According to HSEsol, VNbP2 (P-3m1) has a calculated E_gap of 0.00 eV. At the DFT (r2SCAN) level, intermetallic LiNbRhTl (F-43m) shows a hole effective mass mh* harmonically averaged over directions of 0.318 mₑ. At the hybrid DFT (HSE06) level, CsK2ScP2O8 (P-3m1) (-2.4% uniaxial strain along [11-20]) shows a calculated lowest direct band-gap energy E_dir of 6.447 eV, a strain energy of 3.471 meV atom⁻¹ and a uniaxial stress (tension positive) of -3.072 GPa. At the DFT (r2SCAN) level, intermetallic La4Cd3Ga (R-3m) shows a cell volume per atom of 29.5 Å³/atom. According to v2-sregTM, Sr2RuCdO6 (strontium ruthenium cadmium oxide) (C2/m) has a magnetic moment of 0.20 μB per atom. According to DFT (PBEsol), ordered K0.75Rb0.25Br (Cmmm) (on the lattice of K3RbCl4) (remark: without LO-TO splitting) has a highest-frequency Γ mode without LO–TO splitting of 168 cm-1. According to hybrid DFT (HSE06), Rb2PdF3Br (Amm2) has a calculated E_gap of 2.98 eV. According to PET-MAD-S 1.6 (machine-learned potential), CuPt-type GaAs0.5Sb0.5 (+3% biaxial strain in the (0001) plane) has a cell volume per atom of 27.1 Å³/atom.